Compound & Symmetry & System & Method & K$_0$ [GPa] \\
\hline
WMoRu2 & P4/mmm & - & DFT-PBEsol & 319 \\
GaSCl & R3m & on the lattice of AlSCl & HSE06+D3 & 24 \\